Calculated properties

[HSE06+D3] CI3F3Si (C2/m): mean distance from the I site to its first shell of neighbours = 2.411 Å